Calculated properties

Q: What does r2SCAN give for wurtzite silver monobromide [P6$_{3}$mc]?
A: The structural energy difference, rocksalt (RS) minus this structure is -30 meV/atom.

Q: What does r2SCAN give for MgPo (magnesium polonide) [P6$_{3}$mc]?
A: The structural energy difference, rocksalt (RS) minus this structure is 72 meV/atom.